Simulation summary

Q: What does vdW-DF-cx give for PtZrS4 [P2/m, monoclinic] (+2.25% shear, axes [010] and [001])?
A: The calculated Eg is 0.43 eV.